Simulation summary

Crystal  Symmetry  Case  Theory  Remark  Result
(311)-oriented L12 Fe3Ge surface  -  slab thickness = 4.3 Å  r2SCAN  doubtful: the cells may differ in a second way, such as a distortion that only some of them made, so their differences needn't come from the stated change  N(E) within ~0.2 eV of EF 0.581 states/eV per atom; electron spin polarization in an energy window around EF -42.15 %; largest single-site spin moment (m_max) 2.977 μB
(110)-oriented tetragonal Ti3Pd2 surface  P4/mmm, tetragonal  slab thickness = 6.0 Å  HSE06  -  total magnetic moment per atom 0.6 μB/atom
triclinic La3Rh2In3  P-1, triclinic  Va_{La}^0 (14-fold site), 32-atom simulation cell  PBEsol  -  N(E) within ~0.4 eV of EF 0.617 states/eV per atom
C15 TaV2  -  -  r2SCAN+SOC  -  N(E) within ~0.4 eV of EF 1.259 states/eV per atom
monoclinic ZrTeS4  P2/m, monoclinic  two-dimensional structure, 4-layer stack  HISS+SOC  -  calculated min. direct gap 1.741 eV; hole effective mass mh* harmonically averaged over directions 0.175 m_0
tetragonal Ga2S2Te  I41md, tetragonal  Cl_{Te}, 1 out of 6  HSE06  doubtful  net spin magnetization integrated over the cell 0.333 μB; largest single-site spin moment (m_max) 0.048 μB
orthorhombic SrPb2F6  Immm, orthorhombic  Va_{F}^0 (10-fold site), 36-atom simulation cell, with respect to the elemental phases  PBEsol  -  formation enthalpy 5.4 eV
Sc2PBi  R3m  -  PET-OMAD-S (machine-learned potential)  -  enthalpy of formation -1.1 eV per atom
tetragonal Ag6SiSO8  I41/amd, tetragonal  Hg_{Ag} (5-fold site), 1 out of 12  PBEsol  -  substitutional energy 0.0 eV
Li2BrI  Cm  -  r2SCAN  -  average volume per atom 29 Å3/atom
orthorhombic MgHg4SeTe4  Imm2, orthorhombic  -  HSE06  doubtful: it includes the strain energy of another functional's geometry  enthalpy of formation -0.5 eV per atom
triclinic Bi4YIn3O12  P1, triclinic  -  r2SCAN  doubtful  average electron effective mass 1.05 m_0
tetragonal Ta3W2Mo  P4/mmm, tetragonal  -  EAM (force field)  -  average volume per atom 17 Å3/atom
HfRuFeGa  F-43m  -  PBEsol  -  elastic-constant Debye temperature TD 369.0 K
(10-10)-oriented hexagonal NbNi3 surface  P63/mmc, hexagonal  slab thickness = 8.8 Å  PBEsol  -  surface formation energy 2.5 J/m2
monoclinic Nb6O  C2/m, monoclinic  N_{O}, 1 out of 4  r2SCAN  -  substitutional energy 1.4 eV